r2SCAN+rVV10 gives AlSn2Se5F (space group P21/c) a formation energy from the elements of -1.0 eV atom⁻¹. r²SCAN predicts that trigonal K5BaNb6O18 (space group P-3m1, No. 164) has a formation energy from the elements of -2.8 eV atom⁻¹. r²SCAN gives Cs4SiTe4 (space group P-43n) a formation energy from the elements of -1.1 eV atom⁻¹. r2SCAN+rVV10 gives triclinic Ag4MnO3S (space group P1, No. 1) a formation energy from the elements of -0.9 eV atom⁻¹. r²SCAN gives monoclinic Ba2Cu2Se3 (space group P2_1/m, No. 11) a formation energy from the elements of -1.4 eV atom⁻¹. r²SCAN gives monoclinic MgVO2 (space group P2/c, No. 13) a formation energy from the elements of -2.6 eV atom⁻¹. r²SCAN gives hexagonal SrSc12S19 (space group P6_3/mmc, No. 194) a formation energy from the elements of -2.1 eV atom⁻¹. r2SCAN+U predicts that rhombohedral YMo3(BO3)4 (space group R32, No. 155) has a formation energy from the elements of -2.6 eV atom⁻¹. r²SCAN predicts that monoclinic W3Ge2 (space group P2_1/m, No. 11) (ISPIN = 1) has a formation energy from the elements of 0.2 eV atom⁻¹. r²SCAN predicts that tetragonal Bi2Mn2O3Se2 (space group I4/mmm, No. 139) has a formation energy from the elements of -1.2 eV atom⁻¹. Measurements on CdAs2 (I4122) find a formation enthalpy of -4.2 kcal/mol (298 K). r2SCAN+rVV10 gives tetragonal CdAs2 (space group I4_122, No. 98) a formation energy from the elements of -0.1 eV atom⁻¹. r2SCAN+U gives Co2MnSiO6 (space group P-1) a formation energy from the elements of -2.0 eV atom⁻¹. r2SCAN+rVV10 predicts that orthorhombic BiMoS3 (space group Pma2, No. 28) has a formation energy from the elements of -0.7 eV atom⁻¹. r2SCAN+rVV10 predicts that orthorhombic Pr2Cd3Sb4 (space group Cmc2_1, No. 36) has a formation energy from the elements of -0.7 eV atom⁻¹. HSE gives monoclinic WSiO4 (space group C2/m, No. 12) a formation energy from the elements of -2.3 eV atom⁻¹. r²SCAN predicts that rhombohedral La2Mg3N4 (space group R-3m, No. 166) has a formation energy from the elements of -1.1 eV atom⁻¹. r2SCAN+rVV10 gives trigonal Ni3Ga2Sb4 (space group P-3m1, No. 164) a formation energy from the elements of -0.1 eV atom⁻¹. r²SCAN predicts that orthorhombic Fe2Ni3Si3 (space group Cmcm, No. 63) has a formation energy from the elements of -0.4 eV atom⁻¹. r²SCAN predicts that rhombohedral TiMn4Al3 (space group R-3m, No. 166) has a formation energy from the elements of -0.3 eV atom⁻¹. r2SCAN+rVV10 gives triclinic NiMnS2 (space group P-1, No. 2) a formation energy from the elements of -0.6 eV atom⁻¹. r²SCAN gives AgCd2(PO4)2 (space group I4cm) a formation energy from the elements of -1.8 eV atom⁻¹. r2SCAN+rVV10 gives monoclinic ScMnInBi3 (space group P2, No. 3) a formation energy from the elements of -0.2 eV atom⁻¹. r²SCAN predicts that hexagonal HfZrTiMo3 (space group P-6m2, No. 187) has a formation energy from the elements of -0.1 eV atom⁻¹. As measured, La2O3 (A) has a formation enthalpy of -1791.6 kJ/mol (298 K). r²SCAN gives tetragonal La2O3 (space group P4_2/mcm, No. 132) (ISPIN = 1) a formation energy from the elements of -3.5 eV atom⁻¹.